Simulation summary

r2SCAN ΔSCF on r2SCAN+rVV10 geometries run on silanol-terminated SiO2 (α-cristobalite, (101) face) with 4.9 single ≡Si–OH sites per nm², C atom (in C9H23Al2O2; bonded to H, O and 2 C; one of 2 alike) of the adsorbed product of the step O-SiMe3* + [AlMe2(OiPr)]2 → O-Al2Me3(OiPr)2* + SiMe4 (earlier: SiMe3(NMe2) binds at O-H and loses NMe2 as HNMe2), coverage = 0.61/nm2 (remark: not checked against measurements; the product may have lower forms) finished: core-level C 1s binding-energy shift (relative to C bonded to H, O and 2 C in gaseous [AlMe2(OiPr)]2) = -0.22 eV, initial-state part of the C 1s shift (relative to C bonded to H, O and 2 C in gaseous [AlMe2(OiPr)]2) = 0.35 eV, final-state (screening) part of the C 1s shift (relative to C bonded to H, O and 2 C in gaseous [AlMe2(OiPr)]2) = -0.57 eV
PBEsol ΔSCF on r2SCAN+rVV10 geometries run on bare Ru(0001), C atom (bonded to 3 H and Si; C-Si 1.86 Å; one of 2 alike) of intact adsorbed SiHMe3, coverage 0.99 per nm² (remark: not checked against measurements; at best metastable, as a reacted form is lower) finished: core-level C 1s binding-energy shift (relative to C bonded to 3 H and Si in gaseous SiHMe3, after adding the adsorbate-free surface's work function) = -0.96 eV
PBEsol ΔSCF on r2SCAN+rVV10 geometries run on clean C54-TiSi2(001) slab, C atom (bonded to 3 H and Ga, and to Ti of the surface; one of 2 alike) of intact adsorbed GaMe3, coverage = 0.64/nm2 (remark: not checked against measurements; the thin slab distorts; the surface is metastable, as it has a lower form; at best metastable, as a reacted form is lower) finished: C 1s core-level shift (CLS) referenced to C with 3 H and one Ga as bonded neighbors in the free TMGa molecule, corrected by adding the work function of the adsorbate-free surface = -1.77 eV
RPBE ΔSCF on r2SCAN+rVV10 geometries run on bare CoSi2(111), ending in a Si-Co-Si trilayer, C atom (bonded to 3 F and C; 2.9 Å above the adsorbate-free surface's top heavy atom) of intact adsorbed hexafluoroacetylacetone (enol), coverage 0.91 per nm² (remark: not checked against measurements) finished: core-level C 1s binding-energy shift (relative to C bonded to 3 F and C in gaseous Hhfac, 1.34, 1.34, 1.34 and 1.52 Å from its heavy neighbours, after adding the adsorbate-free surface's work function) = -2.63 eV
PBEsol ΔSCF on r2SCAN+rVV10 geometries run on half-monolayer (2×1) phase of O in triply coordinated sites on Mo(110), C atom (bonded to H, O and C, and to 2 Mo of the surface) of intact adsorbed MeCHO, coverage = 0.89/nm2 (remark: not checked against measurements) finished: core-level C 1s binding-energy shift (relative to C bonded to H, O and C in gaseous MeCHO, after adding the adsorbate-free surface's work function) = -3.77 eV
PBEsol ΔSCF on r2SCAN+rVV10 geometries run on clean TiN(100), C atom (bonded to H, O and 2 C) of intact adsorbed iPrOH, coverage = 0.86/nm2 (remark: not checked against measurements; the hole is probably overscreened in this small cell) finished: core-level C 1s binding-energy shift (relative to C bonded to H, O and 2 C in gaseous iPrOH, after adding the adsorbate-free surface's work function) = -1.52 eV
r2SCAN ΔSCF on r2SCAN+rVV10 geometries run on monoclinic HfO2(001) after amination, with bridge-bonded NH2 at 3.8 nm⁻² and bridge-bonded OH at 3.8 nm⁻², C atom (bonded to H and 2 C; one of 5 alike) of intact adsorbed aniline, coverage = 0.95/nm2 (remark: not checked against measurements; the surface is metastable, as it has a lower form) finished: core-level C 1s binding-energy shift (relative to C bonded to H and 2 C in gaseous aniline, 1.39 and 1.40 Å from its heavy neighbours) = -0.42 eV, initial-state part of the C 1s shift (relative to C bonded to H and 2 C in gaseous aniline, 1.39 and 1.40 Å from its heavy neighbours) = 0.60 eV, final-state (screening) part of the C 1s shift (relative to C bonded to H and 2 C in gaseous aniline, 1.39 and 1.40 Å from its heavy neighbours) = -1.02 eV
HSE06 ΔSCF on r2SCAN+rVV10 geometries run on bare AlN(10-10), C atom (bonded to 3 H and In, and to Al of the surface; one of 2 alike) of intact adsorbed InMe3, coverage 1.08 per nm² (remark: not checked against measurements; partly dissociated, with a bond stretched by over 18%; at best metastable, as a reacted form is lower) finished: C 1s XPS chemical shift vs. gas-phase In(CH3)3 (C bonded to 3 H and In) = -0.74 eV
r2SCAN ΔSCF on r2SCAN+rVV10 geometries run on bare, unpassivated amorphous InGaZnO4, C atom (bonded to H, N and C; one of 2 alike) of intact adsorbed pyridine, coverage = 0.86/nm2 (remark: not checked against measurements; one small patch, and a learned potential made the glass) finished: core-level C 1s binding-energy shift (relative to C bonded to H, N and C in gaseous pyridine) = 0.54 eV, initial-state part of the C 1s shift (relative to C bonded to H, N and C in gaseous pyridine) = 1.77 eV, final-state (screening) part of the C 1s shift (relative to C bonded to H, N and C in gaseous pyridine) = -1.23 eV
HSE06 ΔSCF on r2SCAN+rVV10 geometries run on (0001)-oriented β-Si3N4 with surface concentrations of 6.0 × 10¹⁴ NH2/cm² and 6.0 × 10¹⁴ NH/cm², C atom (in C7H13HfN2; bonded to H, 2 C and Hf; one of 5 alike) of the adsorbed product of the step N-Hf(C5H5)(NMe2)2* + NH3 → N-Hf(C5H5)(NH2)(NMe2)* + HNMe2 (earlier: HfCp(NMe2)3 binds at N-H and loses NMe2 as HNMe2), coverage = 0.67/nm2 (remark: not checked against measurements; the product may have lower forms) finished: C 1s core-level shift with respect to C bound to H, 2 C and Hf in gas-phase CpHf(NMe2)3 = -0.93 eV
HSE06 ΔSCF on r2SCAN+rVV10 geometries run on hydroxylated α-Al2O3(0001), with 15.3 bridging OH per nm², C atom (in C7H9Ru; bonded to 2 H and 2 C) of the adsorbed product of the step O-H* + Ru(EtCp)2 → O-Ru(EtCp)* + EtCpH, coverage 0.73 per nm² (remark: not checked against measurements; the product may have lower forms) finished: core-level C 1s binding-energy shift (relative to C bonded to 2 H and 2 C in gaseous Ru(EtCp)2) = -0.96 eV
r2SCAN ΔSCF on r2SCAN+rVV10 geometries run on silicon (100) surface (2×1) whose dimers each carry one hydrogen atom and one OH group, with all the groups on the same side of the row, C atom (in C6H16HfN2; bonded to 3 H and C; one of 2 alike) of the adsorbed product of the step O-H* + O-Hf(NEtMe)3* → (O)2Hf(NEtMe)2* + HNEtMe (earlier: Hf(NEtMe)4 binds at O-H and loses NEtMe as HNEtMe), coverage = 0.85/nm2 (remark: not checked against measurements; the product may have lower forms) finished: C 1s binding energy shift relative to C bonded to 3 H and one C in gas-phase Hf(NEtMe)4 = -0.71 eV, initial-state part of the C 1s shift (relative to C bonded to 3 H and C in gaseous Hf(NEtMe)4) = 0.34 eV, final-state (screening) part of the C 1s shift (relative to C bonded to 3 H and C in gaseous Hf(NEtMe)4) = -1.05 eV
r2SCAN ΔSCF on r2SCAN+rVV10 geometries run on clean m-ZrO2(-111), C atom (bonded to H, 2 C and Hf; one of 5 alike) of intact adsorbed HfCp(NMe2)3, coverage = 0.75/nm2 (remark: not checked against measurements) finished: C 1s core-level shift with respect to C bound to H, 2 C and Hf in gas-phase CpHf(NMe2)3 = -0.45 eV, initial-state part of the C 1s shift (relative to C bonded to H, 2 C and Hf in gaseous HfCp(NMe2)3) = 0.50 eV, final-state (screening) part of the C 1s shift (relative to C bonded to H, 2 C and Hf in gaseous HfCp(NMe2)3) = -0.95 eV
RPBE ΔSCF on r2SCAN+rVV10 geometries run on bare Ir(111), C atom (bonded to F, and to 3 Ir of the surface) of intact adsorbed CF, coverage 0.98 per nm² (remark: not checked against measurements) finished: shift in C 1s core ionisation energy (binding energy plus adsorbate-free surface work function) relative to carbon attached to 4 H in CH4 gas = 0.18 eV
HSE06 ΔSCF on r2SCAN+rVV10 geometries run on In2O3(111) (bixbyite, clean surface), C atom (in C3H9Si; bonded to 3 H and Si; C-Si 1.88 Å) of the adsorbed product of the step SiMe3(NMe2) → SiMe3* + NMe2*, coverage = 0.56/nm2 (remark: not checked against measurements; the product may have lower forms) finished: C 1s core-level shift relative to C bonded to 3 H and one Si in gas-phase SiMe3(NMe2) = -0.13 eV
PBEsol ΔSCF on r2SCAN+rVV10 geometries run on bare cubic TaN(100), distorted, C atom (bonded to H and 2 C, and to Ta of the surface; C-C 1.40 to 1.43 Å, C-surface Ta 2.74 Å) of intact adsorbed aniline, coverage 0.65 per nm² (remark: not checked against measurements; the thin slab distorts; the surface is metastable, as it has a lower form; the slab is probably too thin, so it may be 0.4 eV off) finished: C 1s binding energy shift vs. gaseous aniline (reference C bonded to H and 2 C, bond lengths to non-H atoms 1.39 and 1.39 Å) after adding the work function of the surface without the adsorbate = -1.64 eV
PBEsol ΔSCF on HSE06 geometries run on SiO2/4H-SiC stack with (0001) and (000-1) interfaces (model 2), C atom (bonded to 3 Si at 1.79 to 1.80 Å; 0.0 Å from the defect's centre; 0.8 Å into the 4H-SiC from the interface at the C face (000-1) of 4H-SiC) at a C dangling bond (backed by three Si) (charge -1; 0.8 Å into the 4H-SiC from the interface at the C face (000-1) of 4H-SiC) in a stack (remark: atoms' shifts narrowly missed their lab check; one small model of the interface) finished: C 1s core-level shift (CLS) referenced to the same atom in the defect-free cell = -2.08 eV, ΔEB^initial(C 1s) vs. the same atom without the defect = -1.63 eV, core-hole screening contribution to the C 1s shift with respect to the same atom in the absence of the defect = -0.45 eV
RPBE ΔSCF on r2SCAN+rVV10 geometries run on clean NiAl(110), C atom (bonded to 2 H, C and Ga; C-C 1.52 Å, C-Ga 1.99 Å) of intact adsorbed GaEt3, coverage = 1.08/nm2 (remark: not checked against measurements; at best metastable, as a reacted form is lower) finished: core-level C 1s binding-energy shift (relative to C bonded to 2 H, C and Ga in gaseous GaEt3, after adding the adsorbate-free surface's work function) = -1.26 eV
PBEsol ΔSCF on HSE06 geometries run on 4H-SiC(0001)/Al2O3 interface structure, C atom (bonded to 3 Si at 1.87 to 1.90 Å and 1 Al at 1.99 Å; 3.0 Å from the defect's centre; 0.8 Å into the 4H-SiC from the interface at the C face (000-1) of 4H-SiC) at a C dangling bond (backed by three Si) (charge 0; spin moment 1 μB; 1.1 Å into the 4H-SiC from the interface at the C face (000-1) of 4H-SiC) in a stack (remark: atoms' shifts narrowly missed their lab check; one small model of the interface; the mean of any spin-split line) finished: C 1s core-level shift (CLS) referenced to the same atom in the defect-free cell = -0.05 eV
r2SCAN ΔSCF on r2SCAN+rVV10 geometries run on bare Rh(111), C atom (bonded to 2 C and 2 Co) of intact adsorbed dicobalt hexacarbonyl tert-butylacetylene, coverage 1.01 per nm² (remark: not checked against measurements; at best metastable, as a reacted form is lower) finished: core-level C 1s binding-energy shift (relative to C bonded to 2 C and 2 Co in gaseous CCTBA, after adding the adsorbate-free surface's work function) = -1.49 eV, initial-state part of the C 1s shift (relative to C bonded to 2 C and 2 Co in gaseous CCTBA, after adding the adsorbate-free surface's work function) = 0.67 eV, final-state (screening) part of the C 1s shift (relative to C bonded to 2 C and 2 Co in gaseous CCTBA, after adding the adsorbate-free surface's work function) = -2.16 eV
PBEsol ΔSCF on r2SCAN+rVV10 geometries run on surface-hydroxylated bixbyite-structured Y2O3(111) bearing 3.1 bridge-bonded OH per nm², C atom (in C2H5S; bonded to 3 H and C) of the adsorbed product of the step OH* + EtSH → SEt* + H2O, coverage = 0.52/nm2 (remark: not checked against measurements; the product may have lower forms) finished: C 1s ΔBE vs. C bonded to 3 H and C in EtSH gas = -1.55 eV
RPBE ΔSCF on r2SCAN+rVV10 geometries run on NiSi(010) (clean surface, Pnma indexing, b = shortest axis), C atom (in C3H5O; bonded to O and C, and to Si and Ni of the surface) of reacted EtCOOH (split into C3H5O (on Ni and Si) and OH (on Si)), coverage = 0.89/nm2 (remark: not checked against measurements; the thin slab distorts; the surface is metastable, as it has a lower form; other products may be lower) finished: C 1s binding energy plus adsorbate-free surface work function, minus the 1s binding energy of C bonded to 2 O and C in gaseous propionic acid = -5.86 eV
r2SCAN ΔSCF on r2SCAN+rVV10 geometries run on clean (110) surface of tungsten, C atom (bonded to 2 H, C and Ru; one of 2 alike) of intact adsorbed tricarbonyl(2,3-dimethylbutadiene)ruthenium, coverage = 0.88/nm2 (remark: not checked against measurements; at best metastable, as a reacted form is lower) finished: core-level C 1s binding-energy shift (relative to C bonded to 2 H, C and Ru in gaseous Ru(dmbd)(CO)3, after adding the adsorbate-free surface's work function) = -1.23 eV, initial-state part of the C 1s shift (relative to C bonded to 2 H, C and Ru in gaseous Ru(dmbd)(CO)3, after adding the adsorbate-free surface's work function) = 0.84 eV, final-state (screening) part of the C 1s shift (relative to C bonded to 2 H, C and Ru in gaseous Ru(dmbd)(CO)3, after adding the adsorbate-free surface's work function) = -2.07 eV
HSE06 ΔSCF on r2SCAN geometries run on beta-gallium oxide, complex formed by a C-for-O substitution and a C-for-O substitution, charge +2, on the O site with 3 Ga at 1.84 to 1.94 Å, atom: C with 1 C at 1.25 Å and 1 Ga at 2.01 Å, part of the defect (remark: such values missed their lab check) finished: C 1s core-level binding energy shift relative to interstitial C in charge state +4 = -7.22 eV